Simulation summary

* HfTa$_{2}$Si$_{2}$ [P4/mbm], neutral vacancy on the tantalum sublattice (V$_{\mathrm{Ta}}$), pure-element reservoirs, 30-atom supercell: r2SCAN+SOC energy of formation 3.03 eV
* TlCdCrCl6 [P312], neutral Cl interstitial, 27-atom cell, from the pure elements: DFT-PBEsol (remark: doubtful: the cell, or its vacuum, may be too small for this result) energy of formation 0.54 eV
* In5Ga3Se5S3 [P3m1], neutral In vacancy (site 4 of 5), 48-atom cell, from the pure elements: rVV10 energy of formation 3.06 eV
* La$_{8}$Rh$_{3}$Co [R$\bar{3}$m], neutral cobalt-on-rhodium antisite (Co$_{\mathrm{Rh}}$), pure-element reservoirs, 24-atom supercell: r2SCAN+rVV10 (remark: doubtful: it relaxed to a cell whose proportions differ from the given one's by over 8%) energy of formation 1.83 eV
* Ag$_{3}$PtF$_{7}$ [Cm], neutral vacancy on the fluorine sublattice (V$_{\mathrm{F}}$) (site 2 of 5), pure-element reservoirs, 33-atom supercell: vdW-DF-C09 (remark: doubtful: it includes the strain energy of another functional's geometry) energy of formation 3.40 eV
* zinc-blende beryllium polonide, neutral vacancy on the beryllium sublattice (V$_{\mathrm{Be}}$), Be-rich case, periodic cell with 32 atoms: r2SCAN+D3(BJ)-ATM energy of formation 1.31 eV
* Ti$_{4}$CO$_{5}$ [P$\bar{1}$], neutral vacancy on the oxygen sublattice (V$_{\mathrm{O}}$) (site 3 of 3), pure-element reservoirs, 30-atom supercell: SOGGA11 (remark: doubtful: it includes the strain energy of another functional's geometry) energy of formation 4.46 eV
* Pb$_{4}$Sn$_{2}$S$_{3}$Te$_{3}$ [P3m1], neutral tin self-interstitial (Sn$_{\mathrm{i}}$), pure-element reservoirs, 48-atom supercell: LAK (remark: doubtful: it includes the strain energy of another functional's geometry) energy of formation 3.11 eV